When the aqueous-phase intermediate of In-P bond breaking in cluster In(OH)2(H2O)-PH2 (InP model) by H2O (no further explicit waters, etchant at 1 mol/L, hydrolysis; at this point: with the bond whole and no new group other than water on the metal) is calculated with ωB97M-V/SMD//B3LYP-D4, the Wiberg bond order (WBO) of the indium–phosphorus bond to the leaving group is 0.44, the q_IAO(central In) is 1.48 e and the IAO charge on the leaving P is 0.20 e.